the gas-phase reaction Sn(OMe)4 + NH3 → Sn(NH2)(OMe)3 + MeOH; PBE0-D3(BJ) (remark: not checked against measurements; the saddle lies below the separated products; the reactants first form a complex; the barrier from the reactants' complex may be much higher); H_TS − ΣH(separated reactants) at 298 K, one step -7.7 kJ/mol; entropy of activation at 298 K and 1 bar (elementary step, from separated reactants) -162 J/(mol K)
cubic SiC (F-43m, no. 216), lithium interstitial at an intrinsic-type stacking fault with (111) fault plane, charge state +1; HSE06 on r2SCAN geometries (VASP) (remark: not checked against measurements; uncertain by about 0.01 eV from the potential step across the fault); minimum segregation energy over sites in the planar fault, for the side of the polar fault on which the defect has the lower energy, negative if bound to the fault 0.258 eV; minimum segregation energy over sites near the planar fault, for the side of the polar fault on which the defect has the lower energy, negative if bound to the fault 0.001 eV
monoclinic HfO2, Sc-Si pair (ScHf–SiHf), charge -1, C1 symmetry, local vibrational mode: the highest of 2, mainly a stretch of O-Si; PBEsol at r2SCAN's lattice (remark: its lab check passed, but had no case like this); wave number within the harmonic approximation 935 1/cm
gas-phase reaction ZrCl3(NEt2) → ZrCl3 + NEt2; a collision-limit estimate on PBE0-D3(BJ) (remark: not checked against measurements); log10(k∞,max/s⁻¹) at 200 °C -21.1; log10(k∞,max/s⁻¹) at 300 °C -14.1; log10(k∞,max/s⁻¹) at 400 °C -9.2
wurtzite BeO (P63mc), Si on Be's site, neutral, 1e20 defects/cm³; PBEsol (partly with r2SCAN force constants) + T-matrix and Boltzmann transport (remark: the same calculation in r2SCAN missed its lab check; rough, as a distortion around the defect is nearly unstable); mean phonon scattering rate at 3 THz due solely to defect-induced IFC changes 360 ns⁻¹; mean phonon scattering rate at 4 THz due solely to defect-induced IFC changes 48 ns⁻¹; mean phonon scattering rate at 6 THz due solely to defect-induced IFC changes 220 ns⁻¹; mean phonon scattering rate at 8 THz due solely to defect-induced IFC changes 140 ns⁻¹; mean phonon scattering rate at 12 THz due solely to defect-induced IFC changes 140 ns⁻¹; mean phonon scattering rate at 16 THz due solely to defect-induced IFC changes 150 ns⁻¹
isolated neutral Sn–Bi atom pair, minimum-energy electronic state among those found; scalar-relativistic r2SCAN; energy separation of the two lowest-lying electronic configurations found at an internuclear distance of 0.4 Å 0.69 eV; energy separation of the two lowest-lying electronic configurations found at an internuclear distance of 0.45 Å 0.73 eV; energy separation of the two lowest-lying electronic configurations found at an internuclear distance of 0.5 Å 0.24 eV; energy separation of the two lowest-lying electronic configurations found at an internuclear distance of 0.6 Å 0.02 eV; energy separation of the two lowest-lying electronic configurations found at an internuclear distance of 0.7 Å 0.44 eV; energy separation of the two lowest-lying electronic configurations found at an internuclear distance of 0.8 Å 0.17 eV
single-layer In2Se3 (α-In2Se3 prototype), in a form with sixfold metals and the middle anion centred (AbCaB), on the polar form's lattice; DFT-LDA (remark: not checked against measurements); ΔE relative to the polar phase 45.30 meV per 5-atom cell
clean NiSi(010) (Pnma setting, b the shortest axis), Cl atom (bonded to Ta; Cl-Ta 2.35 Å) of intact adsorbed TaCl5, θ = 0.89 nm⁻²; r2SCAN ΔSCF on r2SCAN+rVV10 geometries (remark: not checked against measurements; the thin slab distorts; the surface is metastable, as it has a lower form; at best metastable, as a reacted form is lower; a charge-transfer final state, so the main line may lie higher); chemical shift ΔE_b of the Cl 2p3/2 photoelectron line against TaCl5 vapour (Cl on Ta, 2.27 Å from its non-hydrogen neighbour) once the substrate's work function before adsorption is added -3.43 eV; final-state (screening) part of the Cl 2p3/2 shift (relative to Cl bonded to Ta in gaseous TaCl5, 2.27 Å from its heavy neighbour, after adding the adsorbate-free surface's work function) -2.13 eV
α-cristobalite SiO2(101) with a single-silanol density of 4.9 × 10^14 cm⁻², etch step (*O)3Si(CH3) + F(g) → (*O)3Si(CH2•) + HF(g) (F• taking H), 1.63 nm² supercell; r2SCAN+rVV10; ΔZPE of reaction (separated reactants → separated products) -0.11 eV
reaction Mo(cyclo[CCHCHCHCH])(Cp)* → Mo(Cp)* + cyclo[CCHCHCHCH]* on Mo(110); harmonic transition-state theory on optB88-vdW//rev-vdW-DF2 (remark: the same calculation in rev-vdW-DF2 missed its lab check on barriers); decadic logarithm of the forward rate coefficient in s⁻¹ at 200 °C 2.8; decadic logarithm of the forward rate coefficient in s⁻¹ at 300 °C 4.5; decadic logarithm of the forward rate coefficient in s⁻¹ at 400 °C 5.7; log10 of the reverse rate constant in s⁻¹ at 300 °C, per site at unit coverages 7.2
a-Si3N4 with 4.3 NH2/nm² and 4.3 NH/nm², dimethylbis(methylcyclopentadienyl)hafnium adsorbed on a full inhibitor layer of acetic acid (bound by AcOH + NH2* → C2H3O2* + NH3; 4.3 per nm²), less one molecule per cell,, surface cell area 1.16 nm²; r2SCAN+rVV10 (remark: not checked against measurements; crowded by its periodic images; one patch of a glass that a learned potential made; the slab has a lower form); molecular E_ads, negative for exothermic adsorption -0.98 eV
amorphous oxide of In and Zn in the atomic ratio 2:1, In atom (bonded to 5 O; 3.54 Å from the defect) at interstitial H (charge -1; as a hydroxyl; nearest metals Zn at 2.6 Å, In at 2.7 Å, In at 2.8 Å, Zn at 2.9 Å and In at 3.1 Å); DFT (r2SCAN) (remark: such values missed their lab check, which had only other elements; a learned potential made the glass; it may ionize in a larger cell; metals trap two of the electrons, and in HSE06 such forms are almost never as stable as charge +1); C_Q(¹¹⁵In) -97 MHz; η (EFG) 0.12